Computed values

DFT (r2SCAN) predicts that N7 Nb4 Zr3 [Cm] has an a-axis length of 10.53 angstrom, a lattice parameter b of 3.166 angstrom and a cell parameter along the c axis of 9.590 angstrom.